At the r2SCAN with semicore states level, a Zn atom (bonded to 4 O at 1.90 to 2.12 Å) in amorphous InGaZnO4 (cooled at 270 K/ps) (defect-free, quenched sample 6) (remark: such values missed their lab check; a learned potential made the glass; the sign means little, as η is near 1) shows a ⁶⁷Zn quadrupole coupling constant (C_Q) of 25.6 MHz.